First-principles data

r2SCAN on HSE06 geometries gives the point defect Y_Hf in hafnium dioxide (HfO₂) in Pca2₁ (charge 0, spin 1/2, about C1 symmetry, nucleus: Hf with 7 O at 2.09 to 2.21 Å, 2.13 Å from the atom with the most spin) (remark: a lower, rearranged state exists; the defect's images may have set the spin's place; the electron may be partly the host's own; the isotropic part lacks core polarization) an isotropic ¹⁷⁷Hf hyperfine coupling a of -16.2 MHz and an axial ¹⁷⁷Hf hyperfine coupling b (A∥ = a + 2b) of -0.48 MHz.
DD-PBE0 on HSE06 geometries predicts that F on O's site next to Y on Zr's site in HfZrO4 in Pc (polar orthorhombic phase, Hf and Zr in alternate (001) planes, charge +1, spin 1/2, on the O site with 1 Hf and 2 Zr at a mean 2.11 Å, about C1 symmetry, nucleus: Hf with 7 O at 2.09 to 2.24 Å, 2.12 Å from the atom with the most spin) (remark: a lower, rearranged state exists; the isotropic part lacks core polarization) has an isotropic ¹⁷⁷Hf hyperfine coupling a of -17.8 MHz and an axial ¹⁷⁷Hf hyperfine coupling b (A∥ = a + 2b) of -0.58 MHz.